Simulation summary

With PBE+U, we obtain for Fe2RbCs2F7 [#139] a largest on-site spin moment of 3.770 μ_B.
With HSE12, we obtain for CuSr2F8 [#12] a largest on-site spin moment of 0.587 μ_B.